{"formula": "nonpolar o-phase (Pbcn) ZrO2 (100) film with 6 layers of metal ions and vacuum on both sides", "case": "indexed with a = 5.0 Å, b = 5.6 Å, c = 5.2 Å, clean slab biaxially strained by +3%", "xc": "LDA on r2SCAN+rVV10 geometries", "remark": "not checked against measurements; the Pbcn crystal isn't quite a minimum", "surface energy γ (mean of both faces, relative to the equally strained crystal) [J/m2]": 1.81, "formation energy from unstrained monoclinic (P21/c) bulk [meV per cation]": 814.3, "unsigned vacuum potential jump ΔV_vac between opposite faces [eV]": 0.00}
{"formula": "slab model of the monoclinic HfO2 (001) surface (P21/c, free-standing, 6 cation layers)", "case": "2 NH3(ads) per side per cell, cell area 26 Å²", "xc": "LDA on r2SCAN+rVV10 geometries", "remark": "not checked against measurements", "surface energy γ (mean of both faces, relative to the crystal and free NH3 at 0 K) [J/m2]": 0.03, "relative energy ΔE taking the bulk m-phase (P21/c) and isolated NH3 at 0 K as zero [meV per cation]": 9.3, "adsorption energy per NH3 relative to the bare film (negative if favorable) [eV]": -1.608}